| Crystal | Case | Method | Remark | Result |
|---|---|---|---|---|
| unpassivated, adsorbate-free Si(001) surface, 2×1 | reaction H2O(g) → OH* + H* (dissociative adsorption; OH goes to the Si atom and H to the Ge atom) at neighbouring atoms of two dimers in one row (bare Si and bare Ge), 2.36 nm² cell | r2SCAN+rVV10 | - | TS distance between the O and Si atoms that become bonded 1.79 Å; TS distance between the H and Ge atoms that become bonded 1.82 Å; d(O–H) at the TS (bond cleaved) 1.33 Å; νi(TS), lower bound 1222 cm^-1 |
| amorphous InGaZnO4 | O atom (neighbours Ga at 1.82 Å (which has 3 O), Ga at 1.85 Å (4 O), Zn at 1.97 Å (4 O); 2.85 Å from the defect) at an O vacancy (charge +1; the missing O was bonded to 1 In, 1 Ga and 1 Zn; nearest metals Ga at 1.7 Å, Zn at 2.1 Å, In at 2.4 Å, Zn at 3.0 Å and Ga at 3.5 Å) | r2SCAN | not checked against measurements; a learned potential made the glass; this form is never the stable one in HSE06 | ¹⁷O Fermi contact term -39.8 MHz; ¹⁷O hyperfine tensor eigenvalue closest to zero -29.7 MHz; intermediate-magnitude principal value of the ¹⁷O hyperfine tensor -30.0 MHz; largest-magnitude ¹⁷O A-tensor principal component -59.6 MHz |
| bare Pt(111) following oxygen adsorption, 5.0 × 10¹⁴ cm⁻² O added | reaction H2O(g) → O(surface) + H2(g), 0.80 nm² cell | RPBE//r2SCAN+rVV10 | r2SCAN+rVV10 missed its lab check; r2SCAN+rVV10's magnetism here may be an artefact | average reaction energy from zero to this coverage 1.74 eV |
| reaction IrO2(OH)(g) → IrO(OH)(g) + O(g) | - | PBE0-D3(BJ)//ωB97X-D3(BJ) | not checked against measurements | bond dissociation energy at 0 K 4.50 eV |
| sapphire (Al2O3) | Mg_{Al}, charge 0, spin 1/2, about C1 symmetry, nucleus: O with 3 Al at 1.84 to 1.91 Å and 1 Mg at 2.10 Å, 2.68 Å from the atom with the most spin | r2SCAN on HSE06 geometries | in a test radical the isotropic part was over 25% off the all-electron value | isotropic ¹⁷O HFCC -3.96 MHz; b(¹⁷O) in A∥ = a + 2b -5.82 MHz |
| reaction CCHCHCCHC* → CCHCHC* + CHC* on C49-TiSi2(021) | - | non-spin-polarized r2SCAN+rVV10//rev-vdW-DF2 | the same calculation in rev-vdW-DF2 missed its lab check; these minima needn't be the lowest | activation barrier of the forward step, referenced to the local minimum just before the saddle point 1.149 eV; reverse barrier from the local minimum just after the transition state 0.120 eV |
| a-GaZnO (Ga:Zn = 1:5) | Zn atom (with a share of the trapped electrons; neighbours O at 1.99, 1.99 and 2.04 Å; nearest metal Ga at 2.41 Å; 4.89 Å from the defect) at an O vacancy holding one H (charge -1; as H on metal; the missing O was bonded to 1 Ga and 2 Zn; nearest metals Zn at 1.8 Å, Zn at 2.1 Å, Zn at 2.7 Å, Zn at 2.7 Å and Ga at 2.9 Å) | r2SCAN ΔSCF | not checked against measurements; a learned potential made the glass; metals trap two of the electrons, and in HSE06 such forms are almost never as stable as charge +1; without the cell's charged background, about 0.2 eV higher per unit of positive charge | XPS chemical shift ΔEb of the Zn 2p level relative to its mean in the defect-free film 0.04 eV |
| H atom adsorbed on Ru(0001) at a CO precoverage of 7.5 nm⁻² | 1.59 nm² cell | rev-vdW-DF2 | this method missed its lab check on clean surfaces; the clean surface's cell may differ in width | adsorption energy relative to that on the clean surface (positive = destabilized) 0.11 eV |